Relaxed structures from a DFT study of these cases:
- an O vacancy with added NH near the interface of orthorhombic Hf0.5Zr0.5O2(100) on amorphous SiO2
- an O vacancy near the interface of orthorhombic Hf0.5Zr0.5O2(100) on amorphous SiO2

They can include metastable forms and reference structures, such as a clean host or a free molecule. Learned potentials proposed many of the starting structures, and made any amorphous part.

A periodic cell (HHf25NO173Si37Zr25, charge +1, net moment 1 μB), relaxed in HSE06:
262
Lattice="11.3069 0 0 0.0483 11.343 0 0 0 25.8547" pbc="T T T"
O 9.685 7.977 0.024
O 11.204 10.246 0.046
O 6.745 1.054 0.176
O 2.88 5.993 0.159
O 4.953 7.641 0.236
O 9.311 1.876 0.284
O 0.34 6.771 0.326
O 7.265 8.836 0.264
O 4.897 4.119 0.412
O 2.451 10.915 0.377
Zr 2.416 1.819 0.948
Zr 9.116 4.112 0.944
Hf 1.092 4.96 0.937
Hf 3.556 9.285 1.055
Zr 11.292 8.586 1.198
Zr 4.647 5.831 1.289
Zr 6.832 10.681 1.28
Hf 10.463 0.59 1.43
Hf 5.916 2.769 1.362
Hf 8.226 7.386 1.404
O 4.242 1.604 1.792
O 10.91 3.702 1.842
O 8.79 10.733 1.756
O 6.587 6.192 1.875
O 1.856 8.452 1.894
O 7.691 3.317 2.432
O 2.018 3.395 2.443
O 5.327 10.085 2.421
O 0.929 1.081 2.459
O 8.887 5.6 2.588
O 9.906 7.921 2.565
O 6.479 1.016 2.748
O 3.213 5.579 2.656
O 4.154 7.916 2.664
O 11.029 10.22 2.692
O 0.71 6.14 2.938
O 5.297 4.028 3.008
O 7.488 8.676 2.973
O 3.017 10.739 3.037
O 9.794 1.617 3.105
Zr 4.595 0.501 3.612
Zr 0.257 2.837 3.605
Zr 7.057 5.105 3.643
Zr 2.418 7.316 3.606
Zr 9.263 9.687 3.715
Hf 7.953 1.804 4.013
Hf 3.429 4.067 4.005
Hf 10.306 6.291 4.007
Hf 5.647 8.584 3.964
Hf 1.257 10.872 3.979
O 3.516 1.979 4.478
O 10.353 4.236 4.525
O 5.837 6.529 4.479
O 1.262 8.789 4.513
O 8.105 11.095 4.538
O 0.518 1.273 5.034
O 5.067 10.338 5.048
O 7.307 3.549 5.058
O 2.76 5.804 5.11
O 9.576 8.087 5.055
O 1.686 3.538 5.227
O 8.477 5.816 5.218
O 6.199 1.285 5.341
O 3.953 8.07 5.272
O 10.717 10.37 5.273
O 4.693 4.255 5.708
O 0.191 6.529 5.711
O 6.97 8.82 5.678
O 2.478 11.081 5.72
O 9.182 2.019 5.753
Zr 2.316 1.788 6.274
Zr 9.114 4.073 6.282
Zr 4.582 6.33 6.266
Zr 0.076 8.622 6.256
Zr 6.855 10.881 6.279
Hf 10.372 0.626 6.6
Hf 1.365 5.123 6.631
Hf 8.127 7.417 6.575
Hf 3.652 9.671 6.614
Hf 5.863 2.872 6.651
O 6.433 6.24 7.112
O 1.915 8.573 7.149
O 4.137 1.749 7.207
O 10.944 3.984 7.175
O 8.677 10.845 7.18
O 0.828 1.132 7.605
O 9.89 7.957 7.64
O 7.63 3.432 7.714
O 3.141 5.658 7.671
O 5.414 10.232 7.694
O 8.787 5.686 7.838
O 11.035 10.211 7.83
O 1.987 3.394 7.925
O 4.266 7.978 7.873
O 6.512 1.16 7.981
O 0.759 6.282 8.323
O 7.523 8.569 8.327
O 9.774 1.761 8.421
O 5.26 3.984 8.404
O 3.07 10.831 8.36
Zr 0.18 2.888 8.934
Zr 6.953 5.219 8.89
Zr 2.487 7.418 8.852
Zr 9.216 9.739 8.86
Zr 4.736 0.632 8.959
Hf 1.22 10.853 9.134
Hf 10.221 6.421 9.169
Hf 7.93 1.922 9.328
Hf 3.439 4.036 9.311
Hf 5.709 8.703 9.274
O 5.726 6.632 9.679
O 1.258 8.791 9.712
O 10.367 4.383 9.851
O 3.559 1.982 9.964
O 8.272 11.264 9.962
O 0.61 1.235 10.13
O 2.751 5.813 10.226
O 9.62 8.16 10.229
O 7.318 3.702 10.401
O 8.437 5.964 10.385
O 5.053 10.441 10.351
O 10.714 10.383 10.357
O 3.872 8.185 10.535
O 6.2 1.439 10.622
O 1.629 3.529 10.605
O 7.011 8.976 10.931
O 4.679 4.306 11.032
O 0.102 6.617 11
O 2.308 10.909 11.044
O 9.169 2.21 11.125
Zr 4.48 6.382 11.427
Zr 0.084 8.706 11.419
Zr 2.189 1.589 11.495
Zr 9.053 4.271 11.492
Hf 9.996 0.438 11.661
Zr 6.78 10.982 11.679
Hf 1.236 5.233 11.818
Hf 8.215 7.543 11.8
Hf 5.931 3.057 12.091
O 6.404 6.35 12.14
Hf 3.548 9.618 12.066
O 1.906 8.43 12.377
O 10.89 3.945 12.488
O 8.474 11.128 12.599
N 0.306 1.362 12.786
O 2.983 5.868 12.774
O 9.869 8.149 12.843
O 3.484 0.972 12.94
O 10.944 10.264 12.928
O 8.798 5.796 12.969
O 6.106 1.281 13.125
O 4.652 7.751 13.125
O 5.184 10.407 13.125
O 7.477 3.81 13.221
O 1.923 3.337 13.252
H 0.556 0.663 13.485
Si 0.309 2.9 13.473
O 4.552 3.422 13.549
O 7.303 8.277 13.497
Si 6.122 7.23 13.55
O 0.803 5.86 13.737
Si 4.812 0.545 13.78
O 2.521 9.816 13.91
Si 10.273 9.226 14.001
Si 7.838 5.159 14.139
Si 2.279 6.139 14.278
Si 3.191 3.54 14.366
O 6.506 6.022 14.597
O 0.241 8.645 14.791
O 11.122 2.849 14.964
O 2.94 4.934 15.129
O 2.542 7.47 15.132
Si 1.807 8.902 15.07
O 9.168 9.576 15.116
O 4.742 0.698 15.4
O 2.863 2.387 15.456
O 8.721 5.009 15.476
O 0.351 0.38 15.951
Si 11.066 1.855 16.237
Si 4.092 1.862 16.367
O 5.044 3.178 16.529
O 9.536 7.363 16.471
O 1.814 9.646 16.517
O 9.506 1.654 16.594
Si 9.229 8.95 16.631
Si 9.409 5.778 16.741
O 10.794 5.02 17.099
Si 0.578 10.542 17.081
O 7.471 3.096 17.324
O 10.5 9.709 17.318
O 0.538 2.641 17.406
O 7.824 9.166 17.448
Si 6.013 3.605 17.756
O 3.653 1.418 17.862
Si 8.676 2.201 17.867
O 8.592 5.58 18.098
Si 11.059 3.829 18.18
O 6.064 5.178 18.159
O 0.934 11.295 18.465
O 8.071 0.953 18.677
O 9.697 3.121 18.734
Si 7.098 8.931 18.913
O 5.531 2.759 19.039
Si 7.312 5.825 19.012
O 5.484 9.073 19.19
Si 4.228 1.857 19.337
O 7.321 7.395 19.308
O 0.64 4.335 19.394
O 1.295 6.895 19.702
O 7.818 9.976 19.914
Si 0.349 10.935 19.936
Si 8.479 0.079 19.97
O 0.558 9.357 20.043
O 10.107 11.268 20.005
O 4.678 0.535 20.118
O 3.276 2.666 20.385
O 7.446 5.067 20.422
Si 1.167 5.443 20.404
O 3.091 8.73 20.407
Si 1.557 8.236 20.572
Si 4.697 8.8 20.607
O 2.636 5.096 20.941
O 1.014 0.397 21.124
O 5.079 4.329 21.24
O 8.056 0.894 21.273
Si 3.561 3.894 21.438
O 5.196 7.453 21.358
Si 4.69 0.171 21.7
Si 6.584 4.609 21.705
O 0.187 5.543 21.689
O 5.067 9.946 21.692
O 1.07 7.962 22.098
O 7.25 3.258 22.262
O 3.276 0.431 22.379
Si 7.267 1.662 22.418
O 5.773 1.061 22.498
Si 1.697 0.628 22.556
O 6.502 5.769 22.835
Si 0.455 6.649 22.843
Si 5.473 7.02 22.896
O 3.345 3.648 23.03
O 1.377 2.099 23.154
O 4.101 6.678 23.663
O 10.405 6.787 23.7
O 1.243 10.899 23.675
O 8.084 1.389 23.793
O 6.178 8.215 23.757
O 1.618 6.235 23.866
Si 2.485 2.825 24.129
Si 2.84 6.94 24.671
O 3.293 1.722 24.973
O 2.677 8.465 25.179
Si 7.932 1.893 25.29
Si 10.192 6.439 25.281
Si 5.887 8.668 25.26
Si 1.146 11.082 25.261
O 1.856 3.561 25.49
O 10.681 4.792 25.53
O 7.445 3.393 25.656
O 5.218 10.091 25.654
O 0.591 1.202 25.789
O 8.647 5.889 25.833

A periodic cell (HHf25NO173Si37Zr25, charge -2), relaxed in HSE06:
262
Lattice="11.3069 0 0 0.0483 11.343 0 0 0 25.8547" pbc="T T T"
O 9.704 7.987 0.043
O 11.221 10.24 0.057
O 6.754 1.065 0.178
O 2.9 6.003 0.164
O 9.327 1.887 0.283
O 0.373 6.797 0.323
O 4.968 7.644 0.253
O 7.281 8.852 0.264
O 4.921 4.15 0.395
O 2.463 10.931 0.386
Zr 2.408 1.834 0.985
Zr 9.126 4.133 0.972
Hf 1.115 4.997 1.01
Hf 3.573 9.323 1.123
Zr 11.309 8.593 1.238
Zr 4.657 5.838 1.327
Zr 6.846 10.696 1.31
Hf 5.912 2.793 1.37
Hf 8.233 7.401 1.423
Hf 10.466 0.602 1.455
O 8.8 10.754 1.749
O 4.244 1.626 1.785
O 10.919 3.714 1.852
O 6.602 6.209 1.873
O 1.875 8.459 1.895
O 7.688 3.327 2.424
O 5.326 10.084 2.421
O 0.939 1.087 2.46
O 2.012 3.4 2.453
O 3.171 5.579 2.64
O 8.896 5.611 2.585
O 9.91 7.932 2.581
O 6.472 1.027 2.741
O 4.161 7.909 2.683
O 11.03 10.235 2.7
O 0.698 6.154 2.924
O 5.283 4.075 2.979
O 7.494 8.702 2.959
O 3.027 10.738 3.009
O 9.796 1.638 3.097
Zr 4.605 0.517 3.645
Zr 0.252 2.85 3.641
Zr 7.068 5.122 3.67
Zr 2.435 7.325 3.657
Zr 9.277 9.691 3.761
Hf 7.952 1.817 4.036
Hf 3.425 4.087 4.033
Hf 10.307 6.305 4.042
Hf 5.664 8.59 3.996
Hf 1.271 10.877 4
O 3.519 2.005 4.454
O 10.353 4.249 4.529
O 5.847 6.535 4.47
O 1.271 8.798 4.496
O 8.112 11.111 4.521
O 0.518 1.281 5.02
O 7.301 3.562 5.036
O 5.075 10.348 5.032
O 2.76 5.816 5.111
O 9.58 8.094 5.067
O 1.682 3.552 5.233
O 8.478 5.83 5.209
O 6.189 1.294 5.313
O 3.973 8.073 5.28
O 10.742 10.366 5.272
O 9.183 2.031 5.739
O 4.693 4.274 5.694
O 0.21 6.539 5.691
O 6.981 8.825 5.664
O 2.506 11.101 5.689
Zr 2.298 1.806 6.312
Zr 9.095 4.095 6.318
Zr 4.605 6.341 6.327
Zr 0.087 8.626 6.303
Zr 6.854 10.907 6.314
Hf 10.367 0.628 6.622
Hf 8.121 7.429 6.63
Hf 3.66 9.689 6.637
Hf 5.819 2.871 6.671
Hf 1.371 5.137 6.683
O 6.455 6.239 7.123
O 1.937 8.591 7.115
O 8.686 10.82 7.145
O 4.12 1.735 7.177
O 10.923 3.999 7.194
O 0.842 1.116 7.581
O 9.898 7.988 7.646
O 7.575 3.437 7.657
O 3.146 5.669 7.659
O 5.423 10.23 7.654
O 8.851 5.7 7.808
O 11.047 10.227 7.829
O 6.53 1.166 7.946
O 1.94 3.415 7.948
O 4.272 7.983 7.875
O 0.759 6.367 8.272
O 7.527 8.587 8.323
O 9.777 1.686 8.379
O 5.226 3.93 8.412
O 3.082 10.825 8.354
Zr 2.498 7.444 8.89
Zr 9.222 9.785 8.897
Zr 4.789 0.622 8.979
Zr 0.054 2.917 8.981
Zr 7.059 5.117 8.955
Hf 1.237 10.876 9.149
Hf 10.243 6.492 9.209
Hf 5.723 8.642 9.317
Hf 7.954 2.037 9.376
Hf 3.42 3.994 9.359
O 5.727 6.586 9.7
O 1.256 8.829 9.651
O 3.553 1.929 9.942
O 8.31 11.283 9.988
O 0.64 1.268 10.099
O 10.776 4.592 10.053
O 2.701 5.812 10.188
O 9.593 8.22 10.241
O 5.137 10.427 10.26
O 8.45 6.014 10.353
O 10.744 10.424 10.353
O 6.186 1.417 10.627
O 7.077 3.723 10.579
O 3.871 8.175 10.554
O 1.708 3.491 10.678
O 0.096 6.746 10.98
O 7.013 8.954 10.95
O 9.194 2.191 11.11
O 4.564 4.278 11.094
O 2.292 10.877 11.115
Zr 9.029 4.213 11.345
Zr 4.437 6.357 11.427
Zr 0.154 8.741 11.445
Zr 2.186 1.597 11.509
Hf 9.938 0.405 11.667
Hf 1.095 5.229 11.746
Zr 6.73 10.969 11.668
Hf 8.241 7.543 11.833
Hf 5.88 3.068 12.171
O 6.361 6.362 12.153
Hf 3.38 9.516 12.27
O 1.81 8.348 12.354
O 10.836 3.93 12.514
O 8.425 11.11 12.617
O 2.897 5.854 12.743
N 0.277 1.364 12.765
O 8.747 5.819 12.945
O 9.893 8.167 12.888
O 3.489 1.085 12.973
O 10.916 10.317 12.954
O 5.142 10.424 13.1
O 6.095 1.276 13.164
O 4.602 7.731 13.175
O 1.879 3.327 13.298
O 7.425 3.793 13.307
H 0.539 0.654 13.447
Si 0.274 2.892 13.467
O 7.27 8.293 13.51
Si 6.096 7.234 13.552
O 4.527 3.505 13.656
O 0.703 5.893 13.688
Si 4.782 0.543 13.786
Si 10.289 9.263 14.016
Si 7.823 5.168 14.114
Si 2.18 6.18 14.218
O 2.703 9.947 14.165
Si 3.125 3.595 14.392
O 6.506 6.047 14.62
O 0.268 8.801 14.86
O 11.102 2.817 14.975
O 2.806 4.986 15.135
O 2.464 7.488 15.114
Si 1.862 8.989 15.129
O 9.161 9.591 15.136
O 4.729 0.722 15.419
O 2.84 2.449 15.522
O 8.719 5.038 15.471
O 0.364 0.363 15.995
Si 11.082 1.842 16.245
Si 4.085 1.888 16.366
O 9.543 7.382 16.504
O 9.524 1.64 16.633
O 5.058 3.189 16.565
Si 9.221 8.966 16.635
Si 9.405 5.791 16.724
O 1.792 9.596 16.668
O 10.79 5.033 17.107
Si 0.557 10.527 17.128
O 0.542 2.65 17.416
O 7.49 3.1 17.367
O 10.45 9.738 17.383
O 7.802 9.168 17.454
Si 6.027 3.609 17.775
O 3.667 1.443 17.883
Si 8.7 2.203 17.892
O 8.599 5.592 18.101
Si 11.068 3.843 18.176
O 6.07 5.183 18.184
O 0.868 11.338 18.505
O 8.102 0.954 18.708
O 9.715 3.131 18.759
Si 7.091 8.933 18.914
Si 7.325 5.831 19.017
O 5.552 2.773 19.075
O 5.478 9.079 19.206
Si 4.24 1.876 19.348
O 7.318 7.401 19.325
O 0.645 4.357 19.396
O 1.304 6.914 19.72
O 7.804 9.974 19.926
Si 8.466 0.074 20.004
Si 0.333 10.957 19.978
O 4.687 0.555 20.139
O 0.579 9.381 20.063
O 10.086 11.246 20.126
O 3.294 2.683 20.407
O 7.46 5.081 20.435
Si 1.173 5.458 20.413
O 3.102 8.738 20.442
Si 1.564 8.253 20.593
Si 4.708 8.815 20.632
O 2.641 5.109 20.948
O 1.008 0.429 21.153
O 7.999 0.891 21.29
O 5.081 4.364 21.263
O 5.217 7.474 21.38
Si 3.565 3.911 21.463
Si 4.686 0.193 21.721
Si 6.591 4.632 21.717
O 0.198 5.56 21.702
O 5.079 9.97 21.707
O 1.06 7.982 22.11
O 7.246 3.273 22.267
O 3.266 0.438 22.386
Si 7.25 1.679 22.447
O 5.75 1.091 22.535
Si 1.693 0.655 22.587
O 6.526 5.793 22.844
Si 0.47 6.663 22.866
Si 5.487 7.04 22.923
O 3.344 3.666 23.049
O 1.379 2.13 23.17
O 4.116 6.683 23.67
O 10.419 6.794 23.716
O 1.241 10.918 23.692
O 8.087 1.408 23.802
O 6.183 8.239 23.776
O 1.651 6.26 23.863
Si 2.485 2.848 24.167
Si 2.862 6.965 24.698
O 3.291 1.73 24.98
O 2.71 8.491 25.182
Si 7.942 1.908 25.311
Si 10.213 6.453 25.31
Si 5.89 8.683 25.29
Si 1.155 11.089 25.286
O 1.865 3.581 25.521
O 10.704 4.818 25.561
O 7.459 3.41 25.651
O 5.224 10.107 25.669
O 0.592 1.21 25.793
O 8.66 5.904 25.833

A periodic cell (Hf25O174Si37Zr25), relaxed in r2SCAN:
261
Lattice="11.3069 0 0 0.0483 11.343 0 0 0 25.8547" pbc="T T T"
O 11.191 10.244 0.011
O 6.729 1.035 0.147
O 2.857 5.99 0.136
O 4.933 7.641 0.215
O 7.254 8.818 0.232
O 9.306 1.841 0.254
O 0.334 6.757 0.289
O 4.873 4.084 0.373
O 2.441 10.906 0.355
Zr 2.42 1.813 0.929
Zr 9.113 4.086 0.914
Hf 1.087 4.952 0.934
Hf 3.55 9.296 1.072
Zr 11.295 8.579 1.169
Hf 5.908 2.746 1.333
Zr 4.64 5.816 1.256
Zr 6.838 10.665 1.268
Hf 10.467 0.577 1.416
Hf 8.225 7.371 1.374
O 8.804 10.707 1.723
O 4.256 1.556 1.753
O 10.916 3.647 1.799
O 6.592 6.165 1.825
O 1.859 8.414 1.864
O 0.944 1.051 2.441
O 7.694 3.279 2.394
O 2.03 3.376 2.416
O 5.326 10.049 2.401
O 8.9 5.572 2.545
O 9.913 7.891 2.534
O 3.207 5.551 2.621
O 4.162 7.885 2.647
O 6.49 0.984 2.73
O 11.036 10.203 2.679
O 0.702 6.085 2.898
O 7.491 8.647 2.944
O 5.293 3.993 2.974
O 3.016 10.681 2.996
O 9.793 1.584 3.088
Zr 4.607 0.473 3.605
Zr 0.268 2.813 3.593
Zr 7.071 5.074 3.613
Zr 2.428 7.295 3.605
Zr 9.274 9.655 3.715
Hf 5.657 8.553 3.948
Hf 7.963 1.77 4.001
Hf 3.434 4.048 3.981
Hf 10.307 6.269 3.982
Hf 1.264 10.844 3.969
O 3.503 1.957 4.428
O 5.841 6.492 4.439
O 10.335 4.202 4.489
O 1.249 8.762 4.476
O 8.113 11.064 4.529
O 0.512 1.243 5.022
O 7.309 3.511 5.021
O 9.583 8.051 5.029
O 5.078 10.303 5.021
O 2.766 5.772 5.078
O 1.678 3.523 5.188
O 8.47 5.793 5.176
O 3.961 8.037 5.245
O 6.186 1.248 5.305
O 10.726 10.339 5.296
O 4.697 4.21 5.684
O 0.2 6.491 5.67
O 6.977 8.778 5.653
O 2.5 11.051 5.68
O 9.177 1.964 5.75
Zr 2.313 1.768 6.252
Zr 9.11 4.048 6.258
Zr 4.628 6.294 6.264
Zr 0.083 8.587 6.271
Zr 6.864 10.863 6.298
Hf 10.366 0.583 6.634
Hf 5.858 2.821 6.624
Hf 1.393 5.106 6.608
Hf 8.127 7.387 6.57
Hf 3.678 9.649 6.583
O 10.954 3.941 7.149
O 6.469 6.193 7.114
O 1.946 8.546 7.091
O 4.143 1.681 7.159
O 8.678 10.798 7.218
O 0.855 1.077 7.602
O 3.163 5.624 7.62
O 9.886 7.952 7.612
O 7.603 3.389 7.655
O 5.431 10.176 7.664
O 8.872 5.634 7.779
O 4.305 7.938 7.831
O 1.997 3.365 7.863
O 11.029 10.197 7.905
O 6.541 1.124 7.969
O 0.769 6.314 8.258
O 7.524 8.52 8.299
O 3.093 10.749 8.334
O 9.772 1.707 8.433
O 5.267 3.872 8.4
Zr 2.527 7.41 8.814
Zr 4.754 0.594 8.946
Zr 0.17 2.851 8.878
Zr 7.063 5.081 8.934
Zr 9.2 9.741 8.949
Hf 10.227 6.423 9.113
Hf 1.274 10.809 9.165
Hf 3.486 3.922 9.266
Hf 5.727 8.579 9.258
Hf 7.932 2.053 9.385
O 1.286 8.776 9.647
O 5.675 6.544 9.717
O 3.525 1.896 9.889
O 10.757 4.5 9.954
O 0.559 1.171 10.14
O 2.71 5.741 10.122
O 9.621 8.127 10.161
O 8.419 11.324 10.206
O 8.419 6.008 10.349
O 5.189 10.371 10.319
O 1.688 3.373 10.502
O 3.858 8.129 10.537
O 10.793 10.33 10.495
O 6.159 1.362 10.602
O 6.985 3.726 10.604
O 7.166 9.035 10.806
O 0.064 6.655 10.971
O 2.516 10.919 11.021
O 4.465 4.238 11.121
O 9.101 2.252 11.162
Zr 8.96 4.265 11.417
Hf 1.136 5.066 11.389
Zr 4.387 6.313 11.445
Zr 0.158 8.6 11.409
Hf 10.213 0.643 11.534
Zr 2.174 1.563 11.599
Zr 6.728 10.955 11.559
Hf 8.234 7.567 11.764
O 6.339 6.435 12.132
Hf 5.868 3.057 12.193
Hf 3.459 9.535 12.205
O 1.797 8.509 12.353
O 10.896 4.227 12.537
O 0.215 1.897 12.562
O 0.711 0.516 12.745
O 2.439 6.058 12.693
O 9.785 8.538 12.748
O 3.827 1.445 12.831
O 8.789 5.996 13.004
O 9.332 11.027 13.037
O 5.157 10.521 13.056
O 6.369 1.25 13.17
O 4.523 7.705 13.201
O 7.463 3.938 13.257
O 7.166 8.478 13.347
O 1.946 3.588 13.371
Si 6.076 7.33 13.522
O 4.701 3.792 13.685
Si 4.938 0.658 13.75
Si 0.385 3.976 13.919
Si 9.829 9.725 13.888
O 2.763 10.117 14.047
Si 7.85 5.285 14.144
Si 2.041 6.27 14.296
O 0.101 9.636 14.265
Si 3.289 3.848 14.403
O 0.601 5.488 14.488
O 6.567 6.217 14.626
Si 1.62 9.324 14.844
O 11.022 2.938 14.887
O 1.911 7.721 14.905
O 3.104 5.321 15.072
O 8.901 9.57 15.185
O 4.775 0.888 15.359
O 2.938 2.694 15.494
O 8.741 5.099 15.492
O 0.248 0.502 15.929
Si 11.008 1.982 16.17
Si 4.138 2.038 16.351
O 1.549 9.705 16.436
O 9.625 7.435 16.487
O 9.453 1.819 16.568
O 5.121 3.32 16.588
Si 9.131 8.971 16.669
Si 9.412 5.856 16.772
Si 0.417 10.666 17.05
O 10.773 5.08 17.175
O 0.542 2.727 17.332
O 10.32 9.867 17.323
O 7.52 3.271 17.455
O 7.732 9.068 17.512
O 3.675 1.535 17.83
Si 8.693 2.292 17.904
Si 6.038 3.719 17.854
O 8.569 5.734 18.126
Si 11.093 3.861 18.202
O 6.047 5.284 18.296
O 0.762 0.049 18.446
O 8.086 0.991 18.628
O 9.756 3.138 18.804
Si 7.037 8.93 18.989
O 5.562 2.799 19.092
Si 7.334 5.897 19.118
O 5.413 9.033 19.192
Si 4.235 1.908 19.329
O 0.74 4.325 19.384
O 7.333 7.446 19.533
O 1.285 6.915 19.683
O 7.701 10.066 19.925
Si 0.286 10.967 19.92
Si 8.423 0.135 19.954
O 0.522 9.385 19.97
O 4.654 0.554 20.082
O 10.037 11.25 20.072
O 3.287 2.714 20.387
Si 1.202 5.463 20.396
O 3.033 8.781 20.433
O 7.518 5.049 20.477
Si 1.5 8.27 20.549
Si 4.638 8.803 20.62
O 2.674 5.163 20.958
O 0.978 0.419 21.101
O 7.994 1.016 21.211
O 5.106 4.374 21.246
Si 3.585 3.94 21.445
O 5.121 7.448 21.363
Si 4.668 0.188 21.668
Si 6.605 4.637 21.747
O 0.19 5.54 21.658
O 5.057 9.964 21.673
O 0.98 7.998 22.065
O 3.248 0.44 22.335
Si 7.23 1.691 22.426
O 7.226 3.294 22.366
Si 1.674 0.65 22.529
O 5.734 1.089 22.481
O 6.514 5.82 22.849
Si 0.424 6.657 22.814
Si 5.442 7.036 22.897
O 3.364 3.673 23.031
O 1.376 2.129 23.121
O 1.226 10.914 23.645
O 4.087 6.655 23.67
O 10.37 6.765 23.665
O 6.133 8.257 23.728
O 8.069 1.338 23.768
O 1.603 6.258 23.822
Si 2.491 2.834 24.113
Si 2.813 6.95 24.66
O 3.293 1.706 24.931
O 2.653 8.478 25.156
Si 5.862 8.678 25.246
Si 1.139 11.081 25.236
Si 7.924 1.863 25.265
Si 10.18 6.422 25.253
O 1.863 3.565 25.469
O 10.683 4.775 25.498
O 7.437 3.37 25.61
O 5.198 10.101 25.642
O 0.587 1.204 25.763
O 8.633 5.873 25.79
O 9.676 7.968 25.843
